Q: What does PBEsol ΔSCF on r²SCAN+rVV10 geometries give for a Ga atom (in C2H5Ga; bonded to C, and to 4 O of the surface) of the adsorbed product of the step O-H* + O-GaEt2* → (O)2GaEt* + C2H6 (earlier: GaEt3 binds at O-H and loses Et as C2H6) on hydroxylated (010) face of beta-Ga2O3 bearing 5.8 terminal and 5.8 bridging OH groups per square nanometer (adsorption density 0.73 nm⁻²) (remark: its lab check passed, but had no case like this; the product may have lower forms)?
A: The XPS chemical shift of Ga 2p3/2 from the substrate component is -0.37 eV.